First-principles data

compound	space group	method	remark	formation enthalpy [eV per atom]
Ti₃Ni	Pm-3n	PET-OMat-S (machine-learned potential)	-	-0.20
HfSnO₄	P-42₁m	DFT (PBEsol)	-	-2.59
In₅GaSe₃S₃	P3m1	rVV10	-	-0.55
Al₅N₂P₃	Imm2	DFT-LDA	doubtful: it includes the strain energy of another functional's geometry	-0.86
Si₃Sb₄	P6₃/m	r²SCAN+SOC	-	0.42
SrTaNO2	I4cm	r2SCAN meta-GGA	-	-2.65
Mg₂AuIn	Fm-3m	r²SCAN+SOC	-	-0.33
LaAuCdSb₂	P3m1	HSE06 hybrid DFT	-	-0.73